AgAuZnGa [F-43m], 197Au Mössbauer spectrum | r²SCAN | quadrupole splitting (Au): 0.00 mm/s
cubic Cu4AuBi [F-43m, #216], 197Au Mössbauer spectrum | r²SCAN | quadrupole splitting (Au): 0.00 mm/s
cubic BaSrAuBi [F-43m, #216], 197Au Mössbauer spectrum | r²SCAN+rVV10 | quadrupole splitting (Au): 0.00 mm/s
cubic Cs2RbAuF6 [Fm-3m, #225], 197Au Mössbauer spectrum | r²SCAN | quadrupole splitting (Au): 0.00 mm/s
cubic Zr6CuAu [Pm-3, #200], 197Au Mössbauer spectrum | r²SCAN | quadrupole splitting (Au): 0.00 mm/s
cubic ErCu4Au [F-43m, #216], 197Au Mössbauer spectrum | r²SCAN | quadrupole splitting (Au): 0.00 mm/s
cubic AuCr4S8 [F-43m, #216], 197Au Mössbauer spectrum | r²SCAN | quadrupole splitting (Au): 0.00 mm/s
cubic Ba2PtAu [Fm-3m, #225], 197Au Mössbauer spectrum | r²SCAN | quadrupole splitting (Au): 0.00 mm/s